Computed values

Q: What does HISS give for the (110) face of tetragonal ordered GaP0.5Sb0.5 (I-42d, #122) (film thickness 4.1 Å)?
A: The calculated band gap is 2.32 eV.

Task: estimate the PBEsol result for the (001) face of clinopyroxene CaZnGe2O6 (C2/c, #15) (film thickness 10.5 Å).
Answer: calculated band gap 2.52 eV

Q: What does r2SCAN give for trigonal TiTa2WN4 (P3m1, #156)?
A: The lattice constant a is 2.903 Å, the lattice constant c is 11.36 Å, the density is 13.02 g/cm³, the mean distance to the nearest neighbour is 2.173 Å and the shortest distance between two atoms is 2.140 Å.

Task: estimate the SOGGA result for monoclinic ordered LaTe0.5Se0.25S0.25 (P2/m, #10).
Answer: density of states within about 0.4 eV of the Fermi level 0.501 states/eV per atom